DFT results

Within SCAN+rVV10, Ta<sub>3</sub>TiMo<sub>5</sub> (space group Cm, no. 8) (remark: doubtful: it includes the strain energy of another functional's geometry) is found to have an energy of mixing ΔE<sub>mix</sub> (reference states: Ti<sub>4</sub>Mo<sub>5</sub> and Ta<sub>4</sub>Mo<sub>5</sub>, both in space group Fmmm) of -1.533 meV atom⁻¹.